* methyl-terminated amorphous SiO$_2$ with residual OH (2.8 Si-CH$_3$ and 1.4 OH per nm²), a model of SiOCH, MoCl5 adsorbed on a full inhibitor layer of butylphosphonic acid (bound by BuPO3H2 + OH* → PC4H10O3* + H2O; 0.7 per nm²), 1.45 nm² surface unit cell: transition-state theory on r²SCAN+rVV10 (remark: not checked against measurements; one patch of a glass that a learned potential made; the slab may have a lower form; with estimated vibrations) molecular desorption activation energy from the local Arrhenius slope at 400 °C 1.40 eV, log10 of the prefactor of molecular desorption in s⁻¹ at 400 °C 17.8, 250 °C rate constant for desorption as the intact molecule, as log10(k/s⁻¹) 4.2, 400 °C rate constant for desorption as the intact molecule, as log10(k/s⁻¹) 7.3, 550 °C rate constant for desorption as the intact molecule, as log10(k/s⁻¹) 9.2
* bare W(110) slab, MoCl5 adsorbed on a full inhibitor layer of ethanol (bound by EtOH → C2H5O* + ½ H2; 6.7 per nm²), less one molecule per cell,, 1.48 nm² surface unit cell: transition-state theory on r²SCAN+rVV10 (remark: not checked against measurements; each molecule is taken to wait as the bound ion; it binds more strongly between the inhibitors; the adsorbed precursor is ionized, so this holds only at about one per cell; the reference layer relaxed to a lower form; with estimated vibrations) molecular desorption activation energy from the local Arrhenius slope at 400 °C 2.28 eV, log10 of the prefactor of molecular desorption in s⁻¹ at 400 °C 16.8, 250 °C rate constant for desorption as the intact molecule, as log10(k/s⁻¹) -5.1, 400 °C rate constant for desorption as the intact molecule, as log10(k/s⁻¹) -0.2, 550 °C rate constant for desorption as the intact molecule, as log10(k/s⁻¹) 2.9
* a-Si$_3$N$_4$ surface bearing 4.3 NH$_2$ groups and 4.3 NH groups per nm², TiCl4 adsorbed on a full inhibitor layer of acetylacetone (enol) (bound by Hacac + NH2* → C5H7O2* + NH3; 3.4 per nm²), less one molecule per cell,, 1.16 nm² surface unit cell: transition-state theory on HSE06-D3(BJ)//r²SCAN+rVV10 (remark: not checked against measurements; one patch of a glass that a learned potential made; the slab has a lower form; with estimated vibrations) molecular desorption activation energy from the local Arrhenius slope at 250 °C 1.05 eV, 150 °C rate constant for desorption as the intact molecule, as log10(k/s⁻¹) 5.7, 250 °C rate constant for desorption as the intact molecule, as log10(k/s⁻¹) 8.1, 350 °C rate constant for desorption as the intact molecule, as log10(k/s⁻¹) 9.7
* bare Ru(0001) slab, (cyclopentadienyl)tris(dimethylamido)hafnium adsorbed on a full inhibitor layer of pyridine (bound by pyridine → pyridine*; 2.5 per nm²), less one molecule per cell,, 1.57 nm² surface unit cell: transition-state theory on optB88-vdW//r²SCAN+rVV10 (remark: not checked against measurements; with estimated vibrations) molecular desorption activation energy from the local Arrhenius slope at 250 °C 1.78 eV, 150 °C rate constant for desorption as the intact molecule, as log10(k/s⁻¹) 2.6, 250 °C rate constant for desorption as the intact molecule, as log10(k/s⁻¹) 6.7, 350 °C rate constant for desorption as the intact molecule, as log10(k/s⁻¹) 9.4
* non-crystalline HfO$_2$ with an areal fluorine density of 6.7 atoms nm⁻², aniline adsorbed, 1.19 nm² surface unit cell: transition-state theory on ωB97M-V//r²SCAN+rVV10 (remark: not checked against measurements; includes a rearrangement of the surface; one patch of a glass that a learned potential made; the slab has a lower form) molecular desorption activation energy from the local Arrhenius slope at 250 °C 1.42 eV, 150 °C rate constant for desorption as the intact molecule, as log10(k/s⁻¹) 0.6, 250 °C rate constant for desorption as the intact molecule, as log10(k/s⁻¹) 3.8, 350 °C rate constant for desorption as the intact molecule, as log10(k/s⁻¹) 6.0, 450 °C rate constant for desorption as the intact molecule, as log10(k/s⁻¹) 7.6